hydroxylated SiO2(101) in the α-cristobalite phase with 4.9 single (Q³) silanol sites per nm², HfCl4 adsorbed, simulation cell cross-section 1.63 nm²
functional: transition-state theory on rev-vdW-DF2//r²SCAN+rVV10
remark: not checked against measurements
Arrhenius parameter Ea of molecular desorption at 250 °C: 0.83 eV
log10 of the rate coefficient for molecular desorption in s⁻¹ at 150 °C: 7.9
log10 of the rate coefficient for molecular desorption in s⁻¹ at 250 °C: 9.9
log10 of the rate coefficient for molecular desorption in s⁻¹ at 350 °C: 11.1
log10 of the rate coefficient for molecular desorption in s⁻¹ at 450 °C: 12.0